With HSE, we obtain for vanadium incorporated on the magnesium sublattice in MgO (charge +2, spin 1/2, about D4h symmetry, nucleus: Mg with 6 O at 2.06 to 2.13 Å, 3.01 Å from the atom with the most spin, mean of 4 alike) (remark: the isotropic part lacks core polarization) an isotropic ²⁵Mg hyperfine coupling a of -1.43 MHz and an axial ²⁵Mg hyperfine coupling b (A∥ = a + 2b) of -0.22 MHz.